Simulation summary

| Compound | Space group | Case | Theory | Result |
|---|---|---|---|---|
| tetragonal BeMgTe2 | I-42d | Li interstitial | the study of a defect (r²SCAN+rVV10, against HSE06's band edges) | defect formation enthalpy at mid-gap E_F under the growth conditions most favourable to the defect 0.98 eV; interstitial formation energy at mid-gap (elemental reference) -0.32 eV |
| SrCaLaBiO6 | Pc | - | an optimally tuned hybrid (PBE-based, with a spin-orbit correction) | calculated energy difference ΔE_g between the smallest direct and fundamental band gaps using the optimally tuned (OT) hybrid 0.21 eV |
| orthorhombic ZrAsSe | Immm | - | r²SCANh | E_form -1.31 eV per atom |
| monoclinic Be2ZnTe3 | Cc | (22-1)-oriented surface | r²SCAN+rVV10 | E_surf 0.68 J m-2 |